Within r2SCAN, Hf8 Pd3 Zn1 (P4/mmm) is found to have a mean Bader charge (Pd) of -1.50 e and a mean Bader charge (Zn) of -1.10 e.
Within r2SCAN, Al1 Sb2 Ti5 (I4/mcm) is found to have a mean Bader charge (Ti) of 0.93 e, a mean Bader charge (Al) of -1.24 e and a mean Bader charge (Sb) of -1.71 e.
Within r2SCAN, K3 O6 Pa1 Pb2 (P-3m1) is found to have a mean Bader charge (K) of 0.84 e, a mean Bader charge (Pb) of 1.12 e, a mean Bader charge (Pa) of 2.93 e and a mean Bader charge (O) of -1.28 e.
Within r2SCAN+U, Ag1 F5 Pu1 (C2/c) is found to have a mean Bader charge (Ag) of 0.83 e, a mean Bader charge (Pu) of 2.76 e and a mean Bader charge (F) of -0.72 e.
Ca1 Ni1 O4 Rh1 (C2/c) was studied in r2SCAN+U, where its mean Bader charge (Ca) equals 1.59 e, its mean Bader charge (Ni) equals 1.30 e, its mean Bader charge (Rh) equals 1.54 e and its mean Bader charge (O) equals -1.11 e.
Within r2SCAN, HfCoAl2 (Cmcm) is found to have a mean Bader charge (Hf) of 1.43 e, a mean Bader charge (Co) of -3.54 e and a mean Bader charge (Al) of 1.06 e.
Within r2SCAN, Al4 Ir1 La1 Pd2 (R-3m) is found to have a mean Bader charge (La) of 1.37 e, a mean Bader charge (Ir) of -3.15 e, a mean Bader charge (Pd) of -2.00 e and a mean Bader charge (Al) of 1.44 e.
Au6 Mg5 Sc1 (Immm) was studied in r2SCAN, where its mean Bader charge (Sc) equals 1.67 e, its mean Bader charge (Mg) equals 1.62 e and its mean Bader charge (Au) equals -1.63 e.
Within r2SCAN+rVV10, Mn1 Te2 Zn1 (R3m) is found to have a mean Bader charge (Zn) of 0.61 e, a mean Bader charge (Mn) of 0.96 e and a mean Bader charge (Te) of -0.78 e.
Within r2SCAN, Ba2AgGa4Al3 (P-4m2) is found to have a mean Bader charge (Ba) of 1.19 e, a mean Bader charge (Ag) of -0.51 e, a mean Bader charge (Ga) of -0.99 e and a mean Bader charge (Al) of 0.70 e.
Cl6 H2 Zr1 (C2/c) was studied in r2SCAN+rVV10, where its mean Bader charge (Zr) equals 2.42 e, its mean Bader charge (H) equals 0.36 e and its mean Bader charge (Cl) equals -0.52 e.
Within r2SCAN, Ce2Cr2Si2C (C2/m) is found to have a mean Bader charge (Ce) of 1.48 e, a mean Bader charge (Cr) of 0.60 e, a mean Bader charge (Si) of -1.24 e and a mean Bader charge (C) of -1.67 e.